compound; case; theory; largest C–Ge–Cl bond angle [deg]
gaseous GeMe3Cl⁺; doublet, cation of: chlorotrimethylgermane; ωB97X-D3(BJ); 114